Ni2Pt4Al2H (Pm) | r2SCAN | calculated density 14.21 g/cm^3 | cohesion energy 5.16 eV per atom | DOS(EF) 0.422 per eV per atom
K2AsF5 (No. 63) | r2SCAN | bulk modulus 30 GPa
ThPd2 (No. 63) | r2SCAN | formation energy -0.9 eV per atom
NiSe2 (No. 227) | r²SCAN+rVV10 | magnetic moment 0.0 μB/atom
Ag2TeCl6 (No. 162) | r²SCAN+rVV10 | calculated density 4.16 g/cm^3 | energy above the convex hull of competing phases 21 meV per atom | cohesion energy 2.58 eV per atom
BaRhGe3(100) surface (No. 107) | r2SCAN | E_vac − EF 3.5 eV
H–Si–CH2–Si–Cl dimers | Quantum ESPRESSO (PBE, equivalent core) | ΔEB(Si 2p) of the right atom 1.11 eV
Ga2AsSb on GaIn3As4 at +0.6% strain, cation first | PBEsol | strain magnitude in the barrier 2.21 %
AcGaSi (No. 109) | r2SCAN | magnetic moment 0.0 μB/atom
CsMgCl3 (P63/mmc), (10-10) surface | band alignment in G0W0 (on r²SCAN's bands) | G₀W₀ ionisation potential (IP) 8.49 eV | G0W0 electron affinity of the most stable surface -0.10 eV
TlInCl6 (No. 148) | HSE06 | calculated band gap 2.5 eV
RbLiZnO2 (No. 119) | r2SCAN | calculated density 4.51 g/cm^3 | energy above the convex hull of competing phases -23 meV per atom | cohesion energy 3.58 eV per atom
LiCuO2 (No. 141) | r2SCAN | calculated density 4.65 g/cm^3 | cohesion energy 4.03 eV per atom
rock-salt RbF (Fm-3m) | r2SCAN | formation energy -2.9 eV per atom; vs experiment: formation enthalpy = -133.23 kcal/mol (298 K)
KCuSc2S4 (No. 11) | r2SCAN | average volume per atom 21 Å^3/atom
TiC on 2.1 nm HfO2 and 0.5 nm SiO2, oxygen plane with 3 C | Our DFT code (LDA) | VT 0.596 V | log10 gate leakage -5.79 A/cm² | number of channel carriers per unit area 1.71 10¹²/cm² | effective work function (EWF) 4.79 eV | interface separation work (W_sep) 9.19 J m-2
Pt5Si2(311) surface (No. 15) | r2SCAN | E_vac − EF 5.3 eV
LaZrSb (No. 139) | r²SCAN+rVV10 | average volume per atom 28 Å^3/atom
4H-SiC, doped with 10^20.5 cm⁻³ Al and 10^17.2 cm⁻³ Sn, grown at 2200 °C with anion share 1 and 10^−1 bar of hydrogen | HSE06 defect energies in mass action (remark: hydrogen from H2 or its compound with the anion, whichever gives it the lower chemical potential) | log₁₀ of the hole density in cm⁻³ 19.75 | thermodynamic supersaturation 0.206 eV
SrSnO3 (No. 74) | r²SCAN+rVV10 | calculated density 6.42 g/cm^3 | energy above the convex hull of competing phases -49 meV per atom | cohesion energy 5.35 eV per atom; vs experiment: SrSnO3 (perovskite, Pnma): density = 6.434 g/cm³ (from unit-cell volume)
CdInIO6(10-10) surface (No. 150) | HSE06, with the vacuum from r²SCAN+rVV10 | IP_HSE06 9.43 eV | EA (HSE06, most stable surface) 6.45 eV
Cs2Pt3Si4 (No. 72), spin polarisation off | r²SCAN+rVV10 | formation energy -0.4 eV per atom
LuTcO5 (No. 82) | HSE06 | calculated Eg^dir 0.54 eV
BaAg2S2 (No. 164) | r2SCAN | magnetic moment 0.0 μB/atom
CuGaCl4 (No. 218) | r2SCAN | ε_elec from r2SCAN 2.57
WS2:Nb ([Nb] = 10^20.1 cm⁻³, growth temperature 1100 °C, anion share 0.8) | VASP (PBEsol with hybrid band edges) (remark: in holes, at the solubility limit) | log₁₀(doping limit/cm⁻³) 20.50
RaPaN2 (No. 166) | r2SCAN | average volume per atom 19 Å^3/atom
2H-LiNbS2 (P63/mmc) | r²SCAN+rVV10 | formation energy -1.5 eV per atom
Ga2TeS2 (No. 109) | r²SCAN+rVV10 | formation energy -0.7 eV per atom
Li2CaSiSe4 (I-42m) | the study of doping limits (r²SCAN, against HSE06's band edges) | E_pin(p-type) − E_VBM -0.17 eV | CBM energy minus n-type Fermi-level pinning energy 1.26 eV | max(n-type doping limit below CBM, p-type doping limit above VBM) 1.26 eV
Na7Lu8AuS16 (C2) | r2SCAN | formation energy -2.0 eV per atom
HfZrO2(TeO3)2 (P21), (100) surface | HSE06, with the vacuum from r²SCAN+rVV10 | IP_HSE06 6.45 eV | EA (HSE06, most stable surface) 1.47 eV